Calculated properties

r²SCAN+rVV10 run on mercury dibromide (space group P-3m1) finished: average Bader volume of Hg = 20.9 Å3, average Bader volume of Br = 33.5 Å3
r²SCAN run on AlZr2Si2 (space group Immm) finished: average Bader volume of Zr = 15.0 Å3, average Bader volume of Al = 10.6 Å3, average Bader volume of Si = 22.6 Å3
r²SCAN run on KTl (space group Cmce) finished: average Bader volume of K = 28.3 Å3, average Bader volume of Tl = 51.9 Å3
r²SCAN run on Fe2MnHf3 (space group P4/mmm) finished: average Bader volume of Hf = 14.7 Å3, average Bader volume of Mn = 17.8 Å3, average Bader volume of Fe = 17.2 Å3